DFT results

When the gas-phase dissociative ionization e⁻ + Sn(vinyl)2 → Sn(vinyl) + C2H3⁺ + 2 e⁻ is calculated with ωB97M-V//ωB97X-D3(BJ) (remark: not checked against measurements), the thermodynamic threshold (T = 0 K) is 11.25 eV.
We ran PBEsol ΔSCF on r2SCAN+rVV10 geometries on an O atom (bonded to C, and to Mo of the surface) of intact adsorbed RuCpEt(CO)2 on p(2×1)-O/Mo(110) (0.5 ML, threefold hollow) (coverage 0.89 × 10¹⁴ cm⁻²) (remark: not checked against measurements) and found that its core-level O 1s binding-energy shift (relative to O bonded to C in gaseous RuCpEt(CO)2, after adding the adsorbate-free surface's work function) is -2.08 eV.
We ran DD-RSH-CAM on Al substituting for Ca in fluorite CaF2 and found that its nearest-neighbour Al–F distance, charge state +1 is 1.71 angstrom, its Δr(Al) from the lattice site, q = +1 is 0.07 angstrom, its nearest-neighbour Al–F distance, charge state -1 is 2.38 angstrom and its Δr(Al) from the lattice site, q = -1 is 0.10 angstrom.
We ran DFT (r2SCAN) on Al substituting for Sc at the Al3Sc(111)/Ti-terminated TiN(111) coincidence interface (antisite occupying an Sc site 1.3 Å from the interface plane, one per 0.87 nm², surface cells matched 1:4, rotated by 0°, TiN strained -3.4% and -3.4%) (remark: not checked against measurements; an idealized interface, with no sites tried inside the TiN) and found that its segregation energy relative to a substitutional site in bulk Al3Sc (negative = favorable segregation) is -1.59 eV.
We ran r2SCAN+rVV10 on the ligand transfer O* + NbF5 → O-NbF4* + F*, which hands F to a top Mo atom (originally bonded to 6 O) on adsorbate-free α-MoO3(010) (1.29 nm² surface cell) (remark: the slab may be too thin) and found that its length of the F–Mo bond formed in the reaction, in the product geometry is 1.87 angstrom and its length of the Nb–O bond formed in the reaction, in the product geometry is 2.07 angstrom.
When monolayer MoS2 with an adsorbed Al_3 cluster (lowest-energy structure found, unreacted with the surface) is calculated with DFT-PBEsol (remark: the same calculation in r2SCAN+rVV10 missed its lab check; the program warned about an electronic state; a cluster changed between flat and heaped in this method; the heaped form may be barely stable, or a saddle), the energy gain per atom on clustering of isolated adatoms (positive if clustering is favorable) is 0.40 eV, the energy to remove one atom from the cluster as an isolated adatom is 0.68 eV, the energy per metal atom referenced to the bulk phase of the metal is 1.75 eV and the Eb = (E_slab + n E_atom − E_cluster/slab)/n is 2.06 eV.
When the reaction H2O(g) → O(surface) + H2(g) on initially clean Al(111) after adsorption of 7.3 O atoms per nm² (0.83 nm² surface cell) is calculated with rev-vdW-DF2//r2SCAN+rVV10 (remark: r2SCAN+rVV10 missed its lab check), the average reaction energy from zero to this coverage is -2.25 eV.
We ran HSE06 on r2SCAN geometries on an O atom (bonded to 4 In at 2.14 to 2.47 Å) in non-crystalline In–Ga–Zn oxide with [In]:[Ga]:[Zn] = 4:1:1 (pristine structure from quench run 1) (remark: such values missed their lab check; a learned potential made the glass) and found that its nuclear quadrupole coupling constant C_Q of ¹⁷O is 2.50 MHz.
When the gas-phase dissociative ionization e⁻ + HfEtCl → HfCl⁺ + C2H5 + 2 e⁻ is calculated with CCSD(T)//ωB97X-D3(BJ) (remark: not checked against measurements; the spin-orbit correction may lower a closed shell slightly too much), the thermodynamic threshold (T = 0 K) is 10.00 eV.
When the etch step (*O)3Si(CH3) + HF(g) + H2O(g) → (*O)2SiF(CH3) + *OH + H2O(g) (HF breaking the Si-O back bond, with H2O as the proton's relay) on amorphous SiO2 with 4.1 Si-CH3 per nm² (at the Si that starts bonded to O at 1.62, O at 1.64, O at 1.67 and C at 1.85 Å, whose 1.62 Å bond breaks, 1.45 nm² cell) is calculated with r2SCAN+rVV10 (remark: this method missed its lab check on barriers; a better way to the gas may need less; may include the release of crowding strain; one patch of a glass that a learned potential made; one site of one small amorphous model), the overall Ea (max. rise from any state to a later one, incl. desorption) is 0.88 eV.
We ran r2SCAN+rVV10//rev-vdW-DF2 on the dissociation of adsorbed SiF3CH3 into adsorbed CH3 and SiF3 on the Si-terminated NiSi2(111) surface (remark: not checked against measurements) and found that its reaction energy relative to isolated adsorbed species, without coadsorbate interactions is -0.70 eV.
When a top Mg atom (originally bonded to 5 Cl) carrying 2 PEt3 on MgCl2 (10-14) (1.56 nm² surface cell) is calculated with r2SCAN+rVV10 (remark: a state may be metastable), the atomic charge of Mg from Bader analysis is 1.70 e, the Σq_Bader over the ligands is 0.02 e, the outward displacement of the Mg atom is 1.86 angstrom, the shortest bond distance from the Mg atom to the surface is 2.41 angstrom and the residual coordination number of the Mg atom to the surface is 3.